| Compound | Case | Functional | Remark | Result |
|---|---|---|---|---|
| thermal ALD of CuAl on Al/Cu-terminated η2-CuAl(001) (axes b < c < a) from Cu(P(CH3)3)(acac), then Al(CH3CH(CH2)CH3)3 | doses: 10 Pa for 2 s then 100 Pa for 10 s, with 5 s purges, acac: acetylacetonate | a mean-field microkinetic model on rev-vdW-DF2 (worse than guessing on published processes) | this model missed its lab check; growth from the precursor alone may be false; the model has no sink for the precursor's carbon, so any that stays limits growth; saturation is unsure, as dense layers rebuild the surface; no growth of CuAl, with solid Al2O3 favoured; that may be false, as this functional puts deposition too far uphill; the co-reactant alone keeps depositing its own metal | net growth per cycle of aluminum at a deposition temperature of 100 °C 0.00 atoms/nm²; net growth per cycle of copper at a deposition temperature of 100 °C 0.00 atoms/nm² |
| RuAl-on-RuAl(110) thermal ALD (Al/Ru-terminated starting surface, Ru$_3$(CO)$_{12}$ pulse then Al(C$_2$H$_5$)$_3$ pulse) | doses: 10 Pa for 2 s then 100 Pa for 10 s, with 5 s purges | a mean-field microkinetic model on RPBE//rev-vdW-DF2 (worse than guessing on published processes) | this model missed its lab check; growth from the precursor alone may be false; the model has no sink for the precursor's carbon, so any that stays limits growth; unlimited, CVD-like growth from an endless supply of gas, off the film's composition, with solid C favoured | net growth per cycle of aluminum at a deposition temperature of 400 °C 88 atoms/nm²; net growth per cycle of ruthenium at a deposition temperature of 400 °C 140000 atoms/nm² |